Calculations on KSbO3 (Pm-3m) with r2SCAN+rVV10 yield a total magnetic moment per atom of 0.0 μB per atom. Calculations on 2H-GaS with r2SCAN+D4 yield a total magnetic moment per atom of 0.0 μB per atom. With DFT (r2SCAN), we obtain for orthorhombic Rb2PtTeSe (Imm2, #44) a total magnetic moment per atom of 0.0 μB per atom. Calculations on K2PtP2 (Cmcm) with r2SCAN+rVV10 yield a total magnetic moment per atom of 0.0 μB per atom. Calculations on tetragonal BaAu2Bi2 (P4/nmm, #129) with r2SCAN+rVV10 yield a total magnetic moment per atom of 0.0 μB per atom. Calculations on NaSb(BO3)2 (R-3) with DFT (r2SCAN) yield a total magnetic moment per atom of 0.0 μB per atom. With r2SCAN+rVV10, we obtain for ThZr3 (Pm-3m) a total magnetic moment per atom of 0.0 μB per atom. Calculations on rhombohedral KLi6BiO6 (R-3m, #166) with hybrid DFT (HSE06) yield a total magnetic moment per atom of 0.0 μB per atom.